## cubic TiZnF6 in Fm-3m, No. 225
HSE results
calculated E_g^dir: 6.68 eV
calculated energy gap including spin-orbit interaction: 6.66 eV

## trigonal SnLi2I6 in P-31m, No. 162
HSE results
calculated E_g^dir: 1.53 eV
calculated energy gap including spin-orbit interaction: 1.17 eV
calculated spin-orbit-corrected direct band-gap energy: 1.22 eV

## rhombohedral IrSrO3 in R-3c, No. 167
HSE results
calculated E_g^dir: 0.59 eV

## orthorhombic TiCaS3 in Pnma, No. 62
HSE results
calculated E_g^dir: 1.03 eV
calculated energy gap including spin-orbit interaction: 1.01 eV